Simulation summary

Formula & Space group & System & Functional & Remark & Result & experiment \\
\hline
ordered Nb₀.₅Ta₀.₅Mo₂ & Cmmm & sheared by +1.5% between the [100] and [001] axes & vdW-DF2 & - & theoretical E_g 0.00 eV & - \\
Cd₃STe₂ & Imm2 & - & PBEsol+D3(BJ) & - & volume 30.1 Å3/atom & - \\
Zr₂PdH₂ & I4/mmm & - & hybrid DFT (HSE06) & - & DOS within ~0.2 eV of E_F 0.670 states/eV per atom & - \\
Al5N2As3 & Imm2 & - & DFT (LDA) & - & DOS within ~0.2 eV of E_F 0.054 states/eV per atom & - \\
Ag₃VS₃Se & R3m & - & r2SCAN+SOC & - & theoretical E_g 0.81 eV & - \\
MnS & I4̄m2 & - & hybrid DFT (HSE06) & - & volumetric mass density 3.258 g/cm³; average nearest-neighbor distance 2.433 Å; lattice parameter a 3.997 Å; c lattice constant 5.550 Å; average distance from the S site to its 4 nearest neighbors 2.433 Å & MnS (α, Fm-3m): density = 3.99 g/cm³ (pycnometry) \\
Cs2SrCdBr6 & Fm-3m & - & DFT (r2SCAN) & doubtful & directionally averaged hole effective mass (harmonic mean) 1.468 m0 & - \\
In₃Al₂NSb₄ & Imm2 & - & DFT (r2SCAN) & - & DOS within ~0.2 eV of E_F 0.066 states/eV per atom & - \\
Ca₂PdO₄ & Cmmm & - & WC & - & volume 14.2 Å3/atom & - \\
LuScCu₂O₂Se₂ & P4mm & - & DFT (r2SCAN) & without LO-TO splitting & highest Γ-point phonon frequency 561 cm⁻¹ & - \\
NaLiTa₂S₄ & P3̄m1 & - & DFT-PBEsol & - & formation energy per atom -1.32 eV per atom & - \\
NaLiZrSe₃ & C2/m & - & hybrid DFT (HSE06) & without LO-TO splitting & highest Γ-point phonon frequency 283 cm⁻¹ & - \\
BaSr₂Zn & I4/mmm & - & DFT-PBEsol & without LO-TO splitting & highest Γ-point phonon frequency 110 cm⁻¹ & - \\
chalcopyrite MgSiN₂ & I4̄2d & - & DFT (r2SCAN) & - & volumetric mass density 3.167 g/cm³; average nearest-neighbor distance 1.835 Å; lattice parameter a 4.588 Å; c lattice constant 8.013 Å; average distance from the Mg site to its 4 nearest neighbors 2.090 Å & MgSiN2 (Pna21): density = 3.14 g/cm³ (ceramic, 300 K) \\
10H-ZnS & P63mc & +1.5% biaxial strain in the (11-20) plane, other dimensions held & hybrid DFT (HSE06) & - & theoretical E_g 3.20 eV & unstrained ZnS (sphalerite, F-43m): band gap = 3.6 eV (at Γ) \\
CuNiGe₃O₈ & Cm & - & DFT-PBEsol & - & isotropic shear modulus μ (Hill approximation) 72.23 GPa; Hill-averaged Young's modulus 187.8 GPa; frequency of the highest optical mode at Γ in the computed cell 706.7 cm⁻¹; largest atomic spin magnetic moment 1.567 μB; ΔH_mix relative to Ni₂Ge₃O₈ (C2/m) and Cu₂Ge₃O₈ (C2/m) 0.791 meV per atom; Voigt-Reuss-Hill Poisson ratio ν_VRH 0.300 & - \\